orthorhombic PdCo3 [Imm2, #44], (100) face, slab thickness = 7.7 Å; DFT-PBEsol; net magnetization 1.47 μB per atom